First-principles data

Within PBEsol on HSE06 geometries, a nearest-neighbor Si(Al)–Ge(Al) pair in AlN (charge +1, spin 1/2, about Cs symmetry, nucleus: Al with 4 N at 1.88 to 1.90 Å, 3.13 Å from the atom with the most spin, mean of 2 alike) (remark: this charge is never the stable one; the isotropic part lacks core polarization) is found to have a ²⁷Al isotropic hyperfine coupling constant of -7.94 MHz and a b(²⁷Al) = (A∥ − A_iso)/2 of 0.37 MHz.